DFT results

| Compound | System | Functional | Work function φ [eV] |
|---|---|---|---|
| WMoGe4 | (110) film, about 9 Å thick, with Ta for the outermost Mo | HSE12 | 4.15 |